First-principles data

the gas-phase reaction Zr(nPr)4 → Zr(nPr)3 + nPr / ωB97M(2)//PBE0-D3(BJ) (remark: not checked against measurements) / BDE_298 297.1 kJ/mol
hydroxylated monoclinic HfO2(001), with 7.6 bridging OH per nm², band of the bend of OH bonded to two Hf (the highest in wavenumber of 5 such; one mode per cell) at the reacting site after the step O-H* + HfCl4 → O-HfCl3* + HCl, 1.1 nm² cell / rev-vdW-DF2 (remark: not checked against measurements; the product may have lower forms) / I$_{IR}$ per cell (E ⊥ surface) 0.1 km/mol
aqueous equilibrium [Au(H2O)2]⁺ + C2O4²⁻ ⇌ [Au(C2O4)(H2O)]⁻ + H2O, ligand, in any protonation state: oxalate / ωB97M-V/C-PCM//B3LYP-D4 with no outer waters (remark: the same calculation in ωB97M-V/SMD missed its lab check) / log10 of the complex formation constant at 25 °C 15.3
layered hexagonal Al$_{0.67}$Sc$_{0.33}$N alloyed with Gd (8.33% of the cation sublattice), flat layers imposed, zero stress, one Al$_{28}$Sc$_{16}$Gd$_{4}$N$_{48}$ special quasirandom structure (SQS) / r2SCAN+rVV10 / average Bader charge of Al 2.50 e / average Bader charge of Sc 1.88 e / average Bader charge of Gd 1.84 e / average Bader charge of N -2.24 e